hybrid DFT (HSE06) gives an O vacancy with added NH near the interface of amorphous HfO2 on amorphous SiO2 (1.2 Å into the amorphous HfO2 from interface 1) (remark: one site in one model; a metastable level; the passivant doesn't stay bonded at the defect; the defect moves or rebonds away from this site; includes a wider rearrangement of the stack; an unsure charge correction; this method missed its lab check) an E(+4/+3) − E$_{V}$, with E$_{V}$ of amorphous HfO$_{2}$ of 1.98 eV.